First-principles data

According to r²SCAN+rVV10, the (011) Mg2InAl3Te4Se4 surface (P2) (remark: may be polar) has a surface energy σ of 0.61 J/m².
At the DFT (PBEsol) level, the (001) Ta3Ag surface (C2/m) shows a surface energy σ of 1.19 J/m².
At the r2SCAN meta-GGA level, the (102) FeGa surface (Pnma) shows a surface energy σ of 1.19 J/m².
According to r2SCAN meta-GGA, the (1-20) surface of Al15Ti8IrO40 (P1) has a surface energy σ of 1.28 J/m².
According to r2SCAN meta-GGA, the (0001) CoNi3Si6P2 surface (R-3m) (treated as non-magnetic) has a surface energy σ of 0.91 J/m².
At the r2SCAN meta-GGA level, the (0001) surface of Pb6Zr15N10 (P-3m1) shows a surface energy σ of 0.08 J/m².
At the r2SCAN meta-GGA level, the (111) Al2CO surface (I-42d) (remark: may be polar) shows a surface energy σ of 2.34 J/m².
According to r²SCAN+rVV10, the (001) Na2HgSe2 surface (C2/m) has a surface energy σ of 0.28 J/m².
According to r2SCAN meta-GGA, the (01-18) PmAlO3 surface (R-3c) has a surface energy σ of 1.74 J/m².
According to r2SCAN meta-GGA, the (210) MgBeS2 surface (Pna21) has a surface energy σ of 0.56 J/m².
At the r2SCAN meta-GGA level, the (0001) Hf3PbC2 surface (P63/mmc) shows a surface energy σ of 1.50 J/m².
According to DFT (PBEsol), the (210) CoNb2O3 surface (P4/mmm) has a surface energy σ of 1.56 J/m².
At the r²SCAN+rVV10 level, the (010) LiGdHg7Zn7Se8S8 surface (Cm) shows a surface energy σ of 0.57 J/m².
According to r2SCAN meta-GGA, the (211) Zn3BeSe4 surface (P-43m) has a surface energy σ of 0.66 J/m².
According to r2SCAN meta-GGA, the (100) SrCaTiO4 surface (Pbcm) has a surface energy σ of 0.76 J/m².
At the r2SCAN meta-GGA level, the (12-30) surface of Nb3S4 (P63/m) shows a surface energy σ of 0.94 J/m².
According to r2SCAN meta-GGA, the (001) Cs11NaMg2Ge16 surface (P21) has a surface energy σ of 0.19 J/m².
According to r²SCAN+rVV10, the (001) Zr3Te2 surface (I4/mmm) has a surface energy σ of 0.23 J/m².
At the r2SCAN meta-GGA level, a (041)-oriented surface of CuGaAlO2(PO4) (Cc) shows a surface energy σ of 0.72 J/m².
According to r²SCAN+rVV10, the (40-3) Tl3CdCl5 surface (C2/m) has a surface energy σ of 0.24 J/m².
According to r2SCAN meta-GGA, the (11-20) Ag2HfO3 surface (P31m) has a surface energy σ of 0.79 J/m².
At the r2SCAN meta-GGA level, the (100) Cu2HgGeSe2S2 surface (C2) shows a surface energy σ of 0.33 J/m².
At the r2SCAN meta-GGA level, the (10-17) LiNbO3-type PbZnO3 surface (remark: may be polar) shows a surface energy σ of 1.26 J/m².
At the r2SCAN meta-GGA level, the (101) Ni6GeB2 surface (Immm) (treated as non-magnetic) shows a surface energy σ of 2.03 J/m².
According to r²SCAN+rVV10, the (010) Hg5Cd12SnSe6S12 surface (Cm) has a surface energy σ of 0.35 J/m².
According to r2SCAN meta-GGA, the (001) surface of Mn3GaGe4 (P-4n2) has a surface energy σ of 1.03 J/m².
According to r2SCAN meta-GGA, the (100) CsRuIr2As3 surface (P21/m) has a surface energy σ of 0.18 J/m².
According to r2SCAN meta-GGA, the (100) TlAgMgCdSe4 surface (P2221) has a surface energy σ of 0.41 J/m².
According to r2SCAN meta-GGA, the (001) Hf2TiTa5Au2 surface (Pmma) has a surface energy σ of 1.53 J/m².
According to r2SCAN meta-GGA, the (111) Th2PaP4 surface (I-42d) has a surface energy σ of 1.31 J/m².
According to r²SCAN+rVV10, the (102) CaF2 surface (Pnma) has a surface energy σ of 0.89 J/m². Experimentally, CaF2 (phase not stated) has a surface energy of 0.45 J/m² (78 K).
At the r2SCAN meta-GGA level, the (100) Zr2Ni2Sn surface (P4/mbm) (treated as non-magnetic) shows a surface energy σ of 1.97 J/m².